First-principles data

HSE06+D3(BJ)//r2SCAN+rVV10 gives monolayer MoTe2 with an adsorbed Mn_2 cluster (before reaction with the surface) (remark: the same calculation in r2SCAN+rVV10 missed its lab check; an atom lies within the surface; rests on an intact structure that is metastable against reacting with the surface; its magnetic state differs between methods; the flat form isn't level) an energy of the heaped or upright form less the flat-lying form of 1.83 eV.
r2SCAN+rVV10 gives a supported Re_5 cluster on bare ZrN(100) (before reaction with the surface) (remark: this method missed its lab check; the flat form isn't level) an energy of the heaped or upright form less the flat-lying form of -1.37 eV.
HSE06+D3(BJ)//r2SCAN+rVV10 predicts that Fe_2 on hydroxylated m-HfO2(-111) (2.3 terminal and 2.3 bridging OH groups per nm²) (before reaction with the surface) (remark: the same calculation in r2SCAN+rVV10 missed its lab check; may include a change of the surface itself) has an energy of the heaped or upright form less the flat-lying form of 0.92 eV.
r2SCAN+rVV10 predicts that a 3-atom Ag cluster on monolayer MoSe2 (unreacted with the surface) (remark: this method missed its lab check; the program warned about an electronic state) has an energy of the heaped or upright form less the flat-lying form of -0.21 eV.
DFT (PBEsol) predicts that a 6-atom Bi cluster on bare Ge(100), with buckled dimers (p(2×2)) (unreacted with the surface) (remark: the same calculation in r2SCAN+rVV10 missed its lab check; may include a change of the surface itself) has an energy of the heaped or upright form less the flat-lying form of 0.43 eV.
r2SCAN+rVV10 gives Pd6 adsorbed on single-layer 1T-SnS2 (before reaction with the surface) (remark: this method missed its lab check; a larger cell may hold a lower, longer shape; rests on an intact structure that is metastable against reacting with the surface; the flat form isn't level) an energy of the heaped or upright form less the flat-lying form of 0.90 eV.